crystal; space group; system; functional; remark; result
BaAl4; #139; -; SCAN; -; DOS near EF (about ±0.2 eV) 0.254 states/eV per atom
Nb2AlN; #194; (10-10) in-plane biaxial strain of +2.4%; BEEF-vdW; -; DOS near EF (about ±0.2 eV) 0.303 states/eV per atom
VP4; #15; +1.5% (100) biaxial strain, out-of-plane dimension fixed; DFT (LDA); -; DOS near EF (about ±0.2 eV) 0.506 states/eV per atom
TiCr5Ga2; #115; +1.5% uniaxial deformation along [100]; DFT (LDA); -; DOS near EF (about ±0.2 eV) 0.802 states/eV per atom
CuZr; #8; -4.5% uniaxial deformation along [001]; WC; -; DOS near EF (about ±0.2 eV) 1.009 states/eV per atom
MgTa2Pt4Zn; #166; lattice fixed to that of MgHf2Pt4Zn; DFT-PBEsol; doubtful: a control may not isolate what it is meant to, or may not be quite as described; DOS near EF (about ±0.2 eV) 0.607 states/eV per atom
Pb2SO; #51; -; DFT-PBEsol; -; DOS near EF (about ±0.2 eV) 0.060 states/eV per atom
IrNi5; P-62m; at 4 GPa; HSEsol; -; "DOS near EF (about ±0.2 eV) 0.359 states/eV per atom; electron spin polarization in an energy window around EF -38.31 %; maximum spin magnetic moment on a single atom 0.908 μ_B"
WCoNi2Al4; P4/mmm; -; r2SCAN+SOC; -; "DOS near EF (about ±0.2 eV) 0.372 states/eV per atom; maximum spin magnetic moment on a single atom 1.328 μ_B; maximum absolute local orbital moment 0.074 μ_B"
PtAuAg2; #166; -1.2% uniaxial deformation along [0001]; DFT-PBEsol; -; "DOS near EF (about ±0.2 eV) 0.341 states/eV per atom; average vF 9.500 10⁵ m/s; σ (uniaxial, tension positive) -2.128 GPa"
Ga4NAs3; #8; -; MS0; -; DOS near EF (about ±0.2 eV) 0.034 states/eV per atom
PdPt2NiGe2; #156; -; WC; -; DOS near EF (about ±0.2 eV) 0.379 states/eV per atom
IrSn2; Fm-3m; -; BLYP; -; "DOS near EF (about ±0.2 eV) 0.490 states/eV per atom; average vF 6.840 10⁵ m/s"
Ca2Ir4ZnGa3; #115; -; DFT (r2SCAN); -; DOS near EF (about ±0.2 eV) 0.319 states/eV per atom
CoWAs2; #194; -; r2SCAN-L; -; DOS near EF (about ±0.2 eV) 0.533 states/eV per atom
body-centered cubic W; -; -0.5% uniaxial deformation along [110]; DFT-PBEsol; -; "DOS near EF (about ±0.2 eV) 0.460 states/eV per atom; average vF 8.074 10⁵ m/s; strain energy 0.619 meV atom⁻¹; σ (uniaxial, tension positive) -2.141 GPa"
Co2IrNi3Ga2; #115; (001) in-plane biaxial strain of -0.75%; r2SCAN+rVV10; -; "DOS near EF (about ±0.2 eV) 0.545 states/eV per atom; electron spin polarization in an energy window around EF -43.66 %; maximum spin magnetic moment on a single atom 1.752 μ_B"
TaFe2; #227; -; optB88-vdW; -; "DOS near EF (about ±0.2 eV) 1.338 states/eV per atom; electron spin polarization in an energy window around EF -18.44 %; maximum spin magnetic moment on a single atom 1.351 μ_B"
BeMn3Te4; #115; lattice fixed to that of BeZn3Te4; EV93; -; "DOS near EF (about ±0.2 eV) 0.301 states/eV per atom; electron spin polarization in an energy window around EF -66.70 %; maximum spin magnetic moment on a single atom 4.313 μ_B"
WPd2Pt; #139; -; SCAN; -; "DOS near EF (about ±0.2 eV) 0.465 states/eV per atom; average vF 5.680 10⁵ m/s"
Ta4SiC5; R3m; -; rev-vdW-DF2; -; DOS near EF (about ±0.2 eV) 0.580 states/eV per atom
Mn2Ir4GaAl; P4/mmm; -; PBEsol+SOC; -; "DOS near EF (about ±0.2 eV) 0.593 states/eV per atom; maximum spin magnetic moment on a single atom 3.380 μ_B; maximum absolute local orbital moment 0.105 μ_B"
WP2; #36; -; PBEsol+SOC; -; DOS near EF (about ±0.2 eV) 0.186 states/eV per atom
VWAl; #156; -; DFT (LDA); -; "DOS near EF (about ±0.2 eV) 0.479 states/eV per atom; average vF 3.789 10⁵ m/s"